When BiSc₄Te₃ in I4/mmm is calculated with r2SCAN+rVV10, with independent particles, the film's extinction coefficient k at 365 nm is 1.49 and the film's refractive index n at 365 nm is 2.68.

When CaZrGeO5 in P-1 is calculated with r2SCAN with the gap of HSE06, with independent particles, the film's extinction coefficient k at 365 nm is 0.00 and the film's refractive index n at 365 nm is 1.93.

When the (221) surface plane of Ba₃ZrF₁₀ in Cmcm is calculated with r²SCAN, the surface energy is 0.4 J/m².

When Ti3Ni2Zn3 in P-62m is calculated with r²SCAN, the shear modulus is 56 GPa and the Young's modulus is 149 GPa.